Calculated properties

Task: estimate the r2SCAN+rVV10 result for orthorhombic Cs2 Cu1 Pa1 Se4 (space group #70).
Answer: net magnetic moment 0.00 μB per atom

Q: What does r2SCANh give for rhombohedral NaAsF6 (space group #148)?
A: The net magnetic moment is 0.00 μB per atom.

Task: estimate the DFT (PBE) result for Bi2Ge2S5 (space group P-3m1).
Answer: net magnetic moment 0.00 μB per atom

Task: estimate the r2SCAN+U result for rhombohedral Mg3 O5 V2 (space group #160).
Answer: net magnetic moment 0.00 μB per atom

Q: What does r2SCAN meta-GGA give for CoO2H (space group R-3m)?
A: The net magnetic moment is 0.00 μB per atom.

Q: What does HSE06 hybrid DFT give for NaLiLu2O4 (space group I-4m2)?
A: The net magnetic moment is 0.00 μB per atom.

Q: What does r2SCAN+rVV10 give for trigonal Cl3 Hg1 Tl1 (space group #152)?
A: The net magnetic moment is 0.00 μB per atom.

Q: What does r2SCAN meta-GGA give for Cr2AsO6 (space group P312) (remark: the magnetic order is undecided)?
A: The net magnetic moment is 0.56 μB per atom.

Task: estimate the r2SCAN meta-GGA result for monoclinic Br4 Ce1 F2 Rb2 (space group #12).
Answer: net magnetic moment 0.00 μB per atom

Q: What does r2SCAN meta-GGA give for tetragonal As1 Cr1 Na1 (space group #129)?
A: The net magnetic moment is 0.00 μB per atom.

Task: estimate the r2SCAN meta-GGA result for cubic Cu1 Fe1 S2 (space group #216).
Answer: net magnetic moment 0.00 μB per atom

Task: estimate the r2SCAN meta-GGA result for cubic SrRuO3 (space group #221).
Answer: net magnetic moment 0.42 μB per atom
In experiments on SrRuO3 (perovskite), the saturation moment per atom is 0.32 μB (approximate, ground state).

Task: estimate the r2SCAN meta-GGA result for KNaO (space group I4122).
Answer: net magnetic moment 0.00 μB per atom

Q: What does r2SCAN0 give for rhombohedral Al1 F6 Lu1 (space group #148)?
A: The net magnetic moment is 0.00 μB per atom.

Task: estimate the r2SCAN meta-GGA result for tetragonal C1 Ca1 Mn1 (space group #131).
Answer: net magnetic moment 0.00 μB per atom

Q: What does r2SCAN meta-GGA give for trigonal Hg1 Ir2 Li1 Te4 (space group #164)?
A: The net magnetic moment is 0.00 μB per atom.

Task: estimate the r2SCAN meta-GGA result for Tl5Pd2F13 (space group I4/mmm).
Answer: net magnetic moment 0.00 μB per atom

Task: estimate the r2SCAN meta-GGA result for tetragonal Ba3 Bi2 Li1 (space group #139).
Answer: net magnetic moment 0.00 μB per atom

Q: What does r2SCAN meta-GGA give for CuTa2O6 (space group P42/mnm)?
A: The net magnetic moment is 0.11 μB per atom.

Q: What does r2SCAN meta-GGA give for rhombohedral Ag1 Br2 Na1 (space group #166)?
A: The net magnetic moment is 0.00 μB per atom.

Task: estimate the r2SCAN meta-GGA result for triclinic Cd6 Hg3 Li2 S9 (space group #1).
Answer: net magnetic moment 0.00 μB per atom

Q: What does rev-vdW-DF2 give for RbI (space group I4/mcm)?
A: The net magnetic moment is 0.00 μB per atom.

Task: estimate the r2SCAN meta-GGA result for trigonal H5 Pd2 Rh1 (space group #156).
Answer: net magnetic moment 0.00 μB per atom

Task: estimate the r2SCAN meta-GGA result for orthorhombic Al1 Cu1 S4 Sn1 (space group #74).
Answer: net magnetic moment 0.00 μB per atom